Simulation summary

ωB97X-D3(BJ) run on gaseous OsH4, name: osmium tetrahydride finished: distance from central Os to ligand H = 1.587 Å, minimum H-Os-H angle = 109 deg, widest angle at osmium between two Os–H bonds = 110 deg